Computed values

amorphous Al₂O₃ with 7.2 F atoms/nm², surface Al atom (bonded to F and 3 O, and to C of the adsorbate; 1.4 Å below the adsorbate-free surface's top heavy atom) beside intact adsorbed GaEt3, surface coverage 0.90 nm⁻² by HSE06 ΔSCF on r2SCAN+rVV10 geometries (remark: its lab check passed, but had no case like this; one small patch, and a learned potential made the glass; the surface is metastable, as it has a lower form; a bond of the surface opens) => ΔE_B(Al 2p3/2) relative to the substrate line 0.49 eV
clean AlN(101̄0), surface Al atom (bonded to 3 N, and to Cl of the adsorbate; level with the adsorbate-free surface's top heavy atom; Al-N 1.79 to 1.90 Å, Al-adsorbate Cl 2.26 Å; one of 2 alike) beside the adsorbed product of the step TiCl4 → TiCl3* + Cl*, surface coverage 1.08 nm⁻² by r2SCAN ΔSCF on r2SCAN+rVV10 geometries (remark: its lab check passed, but had no case like this; the product may have lower forms) => ΔE_B(Al 2p3/2) relative to the substrate line 0.37 eV, initial-state Al 2p3/2 chemical shift referenced to the substrate signal 0.27 eV, final-state contribution to the Al 2p3/2 core-level shift relative to the substrate peak 0.10 eV
2×1-reconstructed Si(100) slab with both atoms of every dimer singly Cl-terminated, Al atom (in C6H18AlN3; bonded to 3 N, and to Cl of the surface) of reacted Al(NMe2)3 (turned into C6H18AlClN3 (with Cl from the slab, on Si)), surface coverage 0.85 nm⁻² by r2SCAN ΔSCF on r2SCAN+rVV10 geometries (remark: not checked against measurements; other products may be lower) => core-level Al 2p3/2 binding-energy shift (relative to Al bonded to 3 N in gaseous Al(NMe2)3) -0.50 eV, initial-state part of the Al 2p3/2 shift (relative to Al bonded to 3 N in gaseous Al(NMe2)3) 0.87 eV, final-state (screening) part of the Al 2p3/2 shift (relative to Al bonded to 3 N in gaseous Al(NMe2)3) -1.37 eV
a-Si₃N₄ with 4.3 F/nm² and 4.3 NH/nm², Al atom (bonded to 3 C, and to N of the surface) of intact adsorbed AlMe3, surface coverage 0.86 nm⁻² by HSE06 ΔSCF on r2SCAN+rVV10 geometries (remark: not checked against measurements; one small patch, and a learned potential made the glass; the surface is metastable, as it has a lower form) => Al 2p3/2 BE shift from Al bound to 3 C in gas-phase TMA -2.62 eV